Computed values

Q: What does r2SCAN+rVV10 give for a gain peak (mostly the bend of OH bonded to Hf and Si) in the infrared difference spectrum (after less before, reacting groups only, field normal to the surface, 20 cm-1 line width) of the step O-HfCl3* + H → O-HfCl2* + HCl (earlier: HfCl4 binds at O-H and loses Cl as HCl) on alpha-cristobalite SiO2 (101) surface carrying 4.9 × 10¹⁴ single silanols/cm² (lateral cell size 1.6 nm²) (remark: not checked against measurements; the product may have lower forms)?
A: The IR intensity gain per cell, expressed as a single line of equal peak height is 120 km/mol.